First-principles data

At the revPBE level, TiHfSi2 (space group P2_1/m) shows a near-Fermi-level density of states (DOS, window half-width ≈ 0.2 eV) of 0.280 states/eV per atom.